DFT results

isolated neutral Xe–Cs atom pair, spin-polarized (unrestricted), lowest state found
functional: scalar-relativistic Hartree-Fock
remark: unlike r2SCAN's
2M_S at R = 0.8 Å: 7
2M_S at R = 1.2 Å: 3

isolated neutral V–Bi atom pair, spin-polarized (unrestricted), lowest state found
functional: scalar-relativistic ωB97M-V
remark: unlike r2SCAN's
2M_S at R = 1.2 Å: 2
2M_S at R = 1.4 Å: 2

isolated neutral Kr–Bi atom pair, spin-polarized (unrestricted), lowest state found
functional: scalar-relativistic r2SCAN
2M_S at R = 0.8 Å: 1
2M_S at R = 0.9 Å: 1
2M_S at R = 1 Å: 1
2M_S at R = 1.1 Å: 1
2M_S at R = 1.2 Å: 1
2M_S at R = 1.3 Å: 1

an isolated pair of neutral Sc and Ag atoms, lowest electronic state found, spin-unrestricted
functional: scalar-relativistic r2SCAN
2M_S at R = 0.7 Å: 2
2M_S at R = 0.8 Å: 2
2M_S at R = 0.9 Å: 2
2M_S at R = 1 Å: 2
2M_S at R = 1.1 Å: 2
2M_S at R = 1.2 Å: 2

isolated neutral V–Tc atom pair, spin-polarized (unrestricted), lowest state found
functional: scalar-relativistic LDA
remark: unlike r2SCAN's
2M_S at R = 0.45 Å: 2
2M_S at R = 0.5 Å: 2

isolated neutral Mo–Bi atom pair, spin-polarized (unrestricted), lowest state found
functional: scalar-relativistic PBE0
remark: unlike r2SCAN's
2M_S at R = 0.5 Å: 3

an isolated pair of neutral Y and Te atoms, lowest electronic state found, spin-unrestricted
functional: scalar-relativistic PBE0
remark: unlike r2SCAN's
2M_S at R = 1.6 Å: 1

isolated neutral S–Ru atom pair, spin-polarized (unrestricted), lowest state found
functional: scalar-relativistic ωB97M-V
remark: unlike r2SCAN's
2M_S at R = 1.6 Å: 0.00

isolated neutral Sr–Te atom pair, spin-polarized (unrestricted), lowest state found
functional: scalar-relativistic Hartree-Fock
remark: unlike r2SCAN's
2M_S at R = 0.45 Å: 4

an isolated pair of neutral Ge and Xe atoms, lowest electronic state found, spin-unrestricted
functional: scalar-relativistic r2SCAN
2M_S at R = 0.9 Å: 2
2M_S at R = 1 Å: 2
2M_S at R = 1.1 Å: 2
2M_S at R = 1.2 Å: 2
2M_S at R = 1.3 Å: 2
2M_S at R = 1.4 Å: 2

isolated neutral Br–Re atom pair, spin-polarized (unrestricted), lowest state found
functional: scalar-relativistic r2SCAN
2M_S at R = 1.4 Å: 0.00
2M_S at R = 1.5 Å: 2
2M_S at R = 1.6 Å: 4
2M_S at R = 1.8 Å: 4
2M_S at R = 2 Å: 4
2M_S at R = 2.2 Å: 4

isolated neutral N–As atom pair, spin-polarized (unrestricted), lowest state found
functional: scalar-relativistic r2SCAN
remark: spin-contaminated, so the true ground state's may differ
2M_S at R = 0.45 Å: 0.00

isolated neutral B–V atom pair, spin-polarized (unrestricted), lowest state found
functional: scalar-relativistic r2SCAN
remark: spin-contaminated, so the true ground state's may differ
2M_S at R = 0.125 Å: 0.00
2M_S at R = 0.15 Å: 0.00
2M_S at R = 0.2 Å: 0.00
2M_S at R = 0.25 Å: 0.00
2M_S at R = 0.3 Å: 0.00
2M_S at R = 0.35 Å: 0.00

Na + Na system (two neutral atoms in free space), spin-polarized (unrestricted), lowest state found
functional: scalar-relativistic r2SCAN
2M_S at R = 1.5 Å: 0.00
2M_S at R = 1.6 Å: 0.00
2M_S at R = 1.8 Å: 0.00
2M_S at R = 2 Å: 0.00
2M_S at R = 2.2 Å: 0.00
2M_S at R = 2.4 Å: 0.00

an isolated pair of neutral N and Te atoms, lowest electronic state found, spin-unrestricted
functional: scalar-relativistic ωB97M-V
remark: unlike r2SCAN's
2M_S at R = 1 Å: 1

an isolated pair of neutral Cr and Se atoms, lowest electronic state found, spin-unrestricted
functional: scalar-relativistic r2SCAN
2M_S at R = 0.25 Å: 2
2M_S at R = 0.3 Å: 2
2M_S at R = 0.35 Å: 0.00
2M_S at R = 0.4 Å: 0.00
2M_S at R = 0.45 Å: 0.00
2M_S at R = 0.5 Å: 0.00

an isolated pair of neutral He and Kr atoms, lowest electronic state found, spin-unrestricted
functional: scalar-relativistic r2SCAN
2M_S at R = 2.8 Å: 0.00
2M_S at R = 3 Å: 0.00

isolated neutral S–Y atom pair, spin-polarized (unrestricted), lowest state found
functional: scalar-relativistic LDA
remark: unlike r2SCAN's
2M_S at R = 1.2 Å: 1
2M_S at R = 1.3 Å: 1

isolated neutral Ge–Ru atom pair, spin-polarized (unrestricted), lowest state found
functional: scalar-relativistic CCSD(T)
remark: unlike r2SCAN's
2M_S at R = 1.5 Å: 0.00

isolated neutral Si–Ir atom pair, spin-polarized (unrestricted), lowest state found
functional: scalar-relativistic ωB97M-V
remark: unlike r2SCAN's
2M_S at R = 0.9 Å: 1

an isolated pair of neutral Cl and Os atoms, lowest electronic state found, spin-unrestricted
functional: scalar-relativistic LDA
remark: unlike r2SCAN's
2M_S at R = 0.9 Å: 1
2M_S at R = 1.5 Å: 1

isolated neutral Ag–Ir atom pair, spin-polarized (unrestricted), lowest state found
functional: scalar-relativistic r2SCAN
2M_S at R = 1.3 Å: 2
2M_S at R = 1.4 Å: 2
2M_S at R = 1.5 Å: 2
2M_S at R = 1.6 Å: 2
2M_S at R = 1.8 Å: 2
2M_S at R = 2 Å: 2

Sr + Sr system (two neutral atoms in free space), spin-polarized (unrestricted), lowest state found
functional: scalar-relativistic CCSD(T)
remark: unlike r2SCAN's
2M_S at R = 0.3 Å: 2
2M_S at R = 0.9 Å: 0.00
2M_S at R = 1.1 Å: 0.00
2M_S at R = 1.2 Å: 2
2M_S at R = 1.3 Å: 2
2M_S at R = 1.4 Å: 2

isolated neutral Be–Bi atom pair, spin-polarized (unrestricted), lowest state found
functional: scalar-relativistic r2SCAN
2M_S at R = 1.6 Å: 1
2M_S at R = 1.8 Å: 1
2M_S at R = 2 Å: 1
2M_S at R = 2.2 Å: 3